Calculated properties

Compound; Symmetry; System; Functional; Remark; Result
β-Si₃N₄; P6₃/m; Sr_{Si}, growth conditions chosen to minimise the dopant's formation energy, chemical potentials of -2.23 eV (Sr) and -1.6 eV (Si) referenced to the elements; r²SCAN with HSE06 band edges; "not converged with the cell's size; not checked against measurements"; "defect formation energy ΔH_D,q (q = -2, E_F = E_V) 10.98 eV; formation energy ΔE_f with the Fermi level at the center of the bandgap 5.21 eV"
2H-MoTe2; P63/mmc; Al on Mo's site, in the growth that favours it most, with chemical potentials relative to the elements of -1.28 eV for Al and -0.86 eV for Mo; r²SCAN+rVV10 with HSE06 band edges; "not converged with the cell's size; not checked against measurements"; defect formation energy ΔH_D,q (q = +1, E_F = E_V) 2.33 eV
AlN; -; Au_{Al}, growth conditions chosen to minimise the dopant's formation energy, chemical potentials of 0 eV (Au) and -2.23 eV (Al) referenced to the elements; r²SCAN with HSE06 band edges; "an unsure finite-size correction; not checked against measurements"; "defect formation energy ΔH_D,q (q = -3, E_F = E_V) 17.89 eV; defect formation energy ΔH_D,q (q = -4, E_F = E_V) 23.66 eV"
zinc-blende GaSb; F-43m; Hf on Ga's site, in the growth that favours it most, with chemical potentials relative to the elements of -1.19 eV for Hf and -0.19 eV for Ga; r²SCAN+rVV10 with HSE06 band edges; "an unsure finite-size correction; not checked against measurements"; "defect formation energy ΔH_D,q (q = +1, E_F = E_V) 2.03 eV; defect formation energy ΔH_D,q (q = 0, E_F = E_V) 2.77 eV; defect formation energy ΔH_D,q (q = -1, E_F = E_V) 3.60 eV; defect formation energy ΔH_D,q (q = -3, E_F = E_V) 5.94 eV; formation energy ΔE_f with the Fermi level at the center of the bandgap 2.47 eV"
β-Ga₂O₃; -; C_{Ga}, Wyckoff 4i, first shell of 4 O, mean neighbour distance 1.85 Å, at the chemical-potential limit most favourable to the defect (C: 0 eV, Ga: -2.15 eV, zero = pure element); r²SCAN with HSE06 band edges; not checked against measurements; "defect formation energy ΔH_D,q (q = +1, E_F = E_V) -1.07 eV; defect formation energy ΔH_D,q (q = -1, E_F = E_V) 7.94 eV; formation energy ΔE_f with the Fermi level at the center of the bandgap 1.03 eV"
monoclinic ZrO₂; P2₁/c; Nᵢ, using elemental reference phases for the atomic chemical potentials; HSE06; "a lower state may be missing; the guest may have taken a host atom's site; not checked against measurements"; defect formation energy ΔH_D,q (q = -3, E_F = E_V) 14.77 eV
zinc blende CdS; -; La_{Cd}, growth conditions chosen to minimise the dopant's formation energy, chemical potentials of -3.84 eV (La) and 0 eV (Cd) referenced to the elements; r²SCAN with HSE06 band edges + a hydrogenic model with r²SCAN's band mass; not checked against measurements; defect formation energy ΔH_D,q (q = 0, E_F = E_V) 1.50 eV
zinc blende Ge₀.₅Si₀.₅; -; Alᵢ, at the chemical-potential limit giving the lowest formation energy, Δμ(Al) = 0 eV (elemental reference); r²SCAN with HSE06 band edges; "a lower state may be missing; the defect may not keep this charge in a larger cell; an unsure finite-size correction; not checked against measurements"; defect formation energy ΔH_D,q (q = +3, E_F = E_V) 3.28 eV
Ta3N5; Cmcm; interstitial F, with chemical potentials relative to the elements of -3.83 eV for F; r²SCAN with HSE06 band edges; "a lower state may be missing; the guest may have taken a host atom's site; not checked against measurements"; "defect formation energy ΔH_D,q (q = +3, E_F = E_V) -1.00 eV; defect formation energy ΔH_D,q (q = +1, E_F = E_V) 0.63 eV; formation energy ΔE_f with the Fermi level at the center of the bandgap 1.76 eV"
2H-MoSe₂; P6₃/mmc; Siᵢ, at the chemical-potential limit giving the lowest formation energy, Δμ(Si) = -0.24 eV (elemental reference); r²SCAN+rVV10 with HSE06 band edges; "a lower state may be missing; not checked against measurements"; "defect formation energy ΔH_D,q (q = +2, E_F = E_V) 2.17 eV; defect formation energy ΔH_D,q (q = +1, E_F = E_V) 2.97 eV; defect formation energy ΔH_D,q (q = 0, E_F = E_V) 3.48 eV; defect formation energy ΔH_D,q (q = -1, E_F = E_V) 4.84 eV; defect formation energy ΔH_D,q (q = -2, E_F = E_V) 5.61 eV; formation energy ΔE_f with the Fermi level at the center of the bandgap 3.48 eV"
monoclinic As2Se3; P21/c; C on As's site, on the 4e site with 3 Se neighbours at a mean 2.42 Å, in the growth that favours it most, with chemical potentials relative to the elements of 0 eV for C and -0.34 eV for As; r²SCAN+rVV10 with HSE06 band edges; not checked against measurements; "defect formation energy ΔH_D,q (q = +1, E_F = E_V) 2.26 eV; defect formation energy ΔH_D,q (q = 0, E_F = E_V) 2.82 eV; defect formation energy ΔH_D,q (q = -1, E_F = E_V) 4.22 eV; formation energy ΔE_f with the Fermi level at the center of the bandgap 2.82 eV"
cristobalite-like GeSe₂; I-42d; B_{Se}, growth conditions chosen to minimise the dopant's formation energy, chemical potentials of -0.11 eV (B) and -0.42 eV (Se) referenced to the elements; r²SCAN+rVV10 with HSE06 band edges; not checked against measurements; "defect formation energy ΔH_D,q (q = -1, E_F = E_V) 3.66 eV; defect formation energy ΔH_D,q (q = -2, E_F = E_V) 5.55 eV; defect formation energy ΔH_D,q (q = -3, E_F = E_V) 7.42 eV; formation energy ΔE_f with the Fermi level at the center of the bandgap 2.48 eV"
AlAs; -; Nb_{Al}, growth conditions chosen to minimise the dopant's formation energy, chemical potentials of -1.35 eV (Nb) and -1.01 eV (Al) referenced to the elements; r²SCAN with HSE06 band edges; not checked against measurements; "defect formation energy ΔH_D,q (q = +2, E_F = E_V) 1.37 eV; defect formation energy ΔH_D,q (q = +1, E_F = E_V) 1.67 eV; defect formation energy ΔH_D,q (q = 0, E_F = E_V) 2.45 eV; defect formation energy ΔH_D,q (q = -1, E_F = E_V) 4.73 eV; defect formation energy ΔH_D,q (q = -2, E_F = E_V) 7.61 eV; formation energy ΔE_f with the Fermi level at the center of the bandgap 2.45 eV"
FeSi-type RuSi; P2₁3; Se_{Si}, growth conditions chosen to minimise the dopant's formation energy, chemical potentials of -0.78 eV (Se) and -1.32 eV (Si) referenced to the elements; r²SCAN with HSE06 band edges + a hydrogenic model with r²SCAN's band mass; "an unsure finite-size correction; not checked against measurements"; "defect formation energy ΔH_D,q (q = +1, E_F = E_V) 2.01 eV; defect formation energy ΔH_D,q (q = 0, E_F = E_V) 2.74 eV"
tetragonal TiPbO₃; -; Coᵢ, at the chemical-potential limit giving the lowest formation energy, Δμ(Co) = 0 eV (elemental reference); r²SCAN with HSE06 band edges; "a lower state may be missing; an unsure finite-size correction; not checked against measurements"; defect formation energy ΔH_D,q (q = +5, E_F = E_V) -1.90 eV
fluorite CaF₂; -; Nᵢ, at the chemical-potential limit giving the lowest formation energy, Δμ(N) = -1.03 eV (elemental reference); r²SCAN with HSE06 band edges; "a lower state may be missing; the guest may have taken a host atom's site; an unsure finite-size correction; not checked against measurements"; defect formation energy ΔH_D,q (q = -3, E_F = E_V) 27.00 eV
YAG (Al₅Y₃O₁₂); -; Si_{O}, growth conditions chosen to minimise the dopant's formation energy, chemical potentials of -0.02 eV (Si) and -5.45 eV (O) referenced to the elements; r²SCAN with HSE06 band edges; not checked against measurements; "defect formation energy ΔH_D,q (q = +2, E_F = E_V) -2.55 eV; defect formation energy ΔH_D,q (q = +1, E_F = E_V) 1.96 eV; defect formation energy ΔH_D,q (q = 0, E_F = E_V) 6.38 eV; defect formation energy ΔH_D,q (q = -1, E_F = E_V) 11.60 eV; defect formation energy ΔH_D,q (q = -2, E_F = E_V) 17.02 eV"
rhombohedral TiZrPb₂O₆; R3m; Naᵢ, at the chemical-potential limit giving the lowest formation energy, Δμ(Na) = -1.66 eV (elemental reference); r²SCAN with HSE06 band edges + a polaron self-interaction correction; "a lower state may be missing; not checked against measurements"; defect formation energy ΔH_D,q (q = 0, E_F = E_V) 3.36 eV
triclinic ordered Hf₀.₅Zr₀.₅O₂; P-1; Gd_{Zr}, ordered phase of the alloy, optimal growth conditions for incorporation, chemical potentials of -7.92 eV (Gd) and -9.04 eV (Zr) relative to their elemental references; r²SCAN with HSE06 band edges + a polaron self-interaction correction; "the guest's 4f shell is frozen; not checked against measurements"; defect formation energy ΔH_D,q (q = 0, E_F = E_V) 2.07 eV
diamond (C); -; P_{C}, growth conditions chosen to minimise the dopant's formation energy, chemical potentials of 0 eV (P) and 0.12 eV (C) referenced to the elements; r²SCAN with HSE06 band edges; not checked against measurements; "defect formation energy ΔH_D,q (q = +1, E_F = E_V) 2.42 eV; formation energy ΔE_f with the Fermi level at the center of the bandgap 5.07 eV"
3C-SiC; F-43m; Ta on C's site, in the growth that favours it most, with chemical potentials relative to the elements of -0.98 eV for Ta and -0.39 eV for C; r²SCAN with HSE06 band edges; "not converged with the cell's size; an unsure finite-size correction; not checked against measurements"; "defect formation energy ΔH_D,q (q = +4, E_F = E_V) 6.28 eV; defect formation energy ΔH_D,q (q = +3, E_F = E_V) 5.77 eV"
1T-HfS₂; -; Bᵢ, at the chemical-potential limit giving the lowest formation energy, Δμ(B) = -0.16 eV (elemental reference); r²SCAN+rVV10 with HSE06 band edges + a hydrogenic model with r²SCAN's band mass; "a lower state may be missing; not checked against measurements"; "defect formation energy ΔH_D,q (q = +2, E_F = E_V) 0.18 eV; defect formation energy ΔH_D,q (q = +1, E_F = E_V) 1.94 eV; defect formation energy ΔH_D,q (q = 0, E_F = E_V) 3.77 eV"
zinc blende AlP; F-43m; Wᵢ, at the chemical-potential limit giving the lowest formation energy, Δμ(W) = 0 eV (elemental reference); r²SCAN with HSE06 band edges; "a lower state may be missing; an unsure finite-size correction; not checked against measurements"; defect formation energy ΔH_D,q (q = +3, E_F = E_V) 1.79 eV
2H-WSe₂; -; Zn_{W}, growth conditions chosen to minimise the dopant's formation energy, chemical potentials of -1.66 eV (Zn) and -1.83 eV (W) referenced to the elements; r²SCAN+rVV10 with HSE06 band edges; "a lower state may be missing; an unsure finite-size correction; not checked against measurements"; defect formation energy ΔH_D,q (q = -4, E_F = E_V) 8.90 eV
wurtzite ZnO; P63mc; Al on Zn's site, in the growth that favours it most, with chemical potentials relative to the elements of -3.57 eV for Al and 0 eV for Zn; r²SCAN with HSE06 band edges + a hydrogenic model with r²SCAN's band mass; not checked against measurements; defect formation energy ΔH_D,q (q = 0, E_F = E_V) 0.21 eV
monoclinic ordered Sc₀.₁₂₅Al₀.₈₇₅N; Cm; Znᵢ, ordered alloy, chemical potentials referenced to the elemental phases; HSE06; "a lower state may be missing; not converged with the cell's size; not checked against measurements"; "defect formation energy ΔH_D,q (q = -1, E_F = E_V) 11.72 eV; defect formation energy ΔH_D,q (q = -2, E_F = E_V) 16.90 eV"
tetragonal perovskite TiBaO₃; -; Sb_{Ti}, at chemical potentials of 0 eV (Sb) and 0 eV (Ti) with respect to the elemental reference phases; r²SCAN with HSE06 band edges + a hydrogenic model with r²SCAN's band mass; "the perfect host is probably unstable at 0 K; not checked against measurements"; defect formation energy ΔH_D,q (q = 0, E_F = E_V) 6.55 eV
MgO; -; As_{O}, using elemental reference phases for the atomic chemical potentials; HSE06; "an unsure finite-size correction; not checked against measurements"; defect formation energy ΔH_D,q (q = +5, E_F = E_V) 3.14 eV
GaN; -; Ti_{Ga}, growth conditions chosen to minimise the dopant's formation energy, chemical potentials of -2.6 eV (Ti) and 0 eV (Ga) referenced to the elements; r²SCAN with HSE06 band edges + a polaron self-interaction correction; not checked against measurements; defect formation energy ΔH_D,q (q = 0, E_F = E_V) 1.74 eV
hexagonal La2O3; P-3m1; interstitial C, in the growth that favours it most, with chemical potentials relative to the elements of 0 eV for C; r²SCAN with HSE06 band edges; "a lower state may be missing; not checked against measurements"; "defect formation energy ΔH_D,q (q = -2, E_F = E_V) 11.66 eV; formation energy ΔE_f with the Fermi level at the center of the bandgap 3.56 eV"
orthorhombic HfO₂; Pca2₁; Sn_{Hf}, growth conditions chosen to minimise the dopant's formation energy, chemical potentials of 0 eV (Sn) and -5.74 eV (Hf) referenced to the elements; r²SCAN with HSE06 band edges; not checked against measurements; "defect formation energy ΔH_D,q (q = 0, E_F = E_V) 0.52 eV; defect formation energy ΔH_D,q (q = -1, E_F = E_V) 5.13 eV; defect formation energy ΔH_D,q (q = -2, E_F = E_V) 9.30 eV; formation energy ΔE_f with the Fermi level at the center of the bandgap 0.52 eV"
zinc-blende BP; F-43m; interstitial Si, in the growth that favours it most, with chemical potentials relative to the elements of 0 eV for Si; r²SCAN with HSE06 band edges; "a lower state may be missing; not checked against measurements"; "defect formation energy ΔH_D,q (q = +1, E_F = E_V) 7.71 eV; defect formation energy ΔH_D,q (q = 0, E_F = E_V) 8.54 eV; defect formation energy ΔH_D,q (q = -1, E_F = E_V) 10.59 eV; defect formation energy ΔH_D,q (q = -2, E_F = E_V) 13.09 eV; formation energy ΔE_f with the Fermi level at the center of the bandgap 8.54 eV"